Sb_i[0] in Ga3PAsSb [Imm2, orthorhombic] (30 atoms per supercell, pure elements as reference) was studied in PET-OMat-S+D3(BJ) (machine-learned potential), where its E_f equals 2.88 eV. The (001) surface of Ru2Al3 [I4/mmm] (14.2 Å film) was studied in PBE (remark: doubtful: it includes the strain energy of another functional's geometry), where its surface formation energy equals 1.31 J/m2.